compound	case	method	remark	¹⁷O QCC (C_Q) [MHz]
a-InGaZnO4 at a low density of 5.53 g/cm³	O atom (bonded to 1 In and 2 Ga; 3.89 Å from the defect) at an O vacancy holding one H (charge +1; as H on metal; the missing O was bonded to 3 In and 1 Zn; nearest metals In at 1.8 Å, In at 2.5 Å, In at 2.8 Å, In at 2.9 Å and Zn at 3.0 Å)	HSE06 on r2SCAN geometries	such values missed their lab check; a learned potential made the glass	6.43